DFT results

[DFT-PBEsol] MoAl5 (space group P-62m) (remark: doubtful: two programs disagree under PBEsol): electron-phonon interaction constant lambda = 0.490
[hybrid DFT (HSE06)] V5Mo (space group P-3m1), +2.4% biaxial strain parallel to (0001), zero out-of-plane strain: calculated VBM–CBM gap = 0.00 eV